DFT results

According to optB88-vdW//rev-vdW-DF2, CH3OH on Ru(0001) with 0.6 p-cymene nm⁻² preadsorbed (1.59 nm² cell, cymene: p-cymene) (remark: the same calculation in rev-vdW-DF2 missed its lab check on clean surfaces; the clean surface's cell may differ in width) has a ΔΔE_ads vs. clean surface (positive = weaker binding) of 0.06 eV.